First-principles data

Ba2BN2Cl (space group R-3m, No. 166) was studied in SG4, where its volume per atom equals 23.6 A^3/atom.